amorphous Si3N4 with 4.3 NH2 and 4.3 NH per 100 Å² of surface, reaction N-H* + HfCp(NMe2)3 → N-Hf(C5H5)(NMe2)2* + HNMe2 (HfCp(NMe2)3 = (cyclopentadienyl)tris(dimethylamido)hafnium) at a full inhibitor layer of butylamine (bound by BuNH2 → C4H11N*; 1.7 per nm²), less one molecule per cell,, A = 1.16 nm² per cell / optB88-vdW//r2SCAN+rVV10 (remark: not checked against measurements; its edge-sharing tetrahedra may be unusually reactive; one patch of a glass that a learned potential made; the slab has a lower form) / transition-state energy (relative to the separated reactants): -0.38 eV / activation barrier (from the adsorbed state): 1.08 eV / shift of the transition-state energy by the inhibitor (inhibited less uninhibited surface, each at its best site): 0.23 eV / reaction energy (from the separated reactants to the separated products): -0.99 eV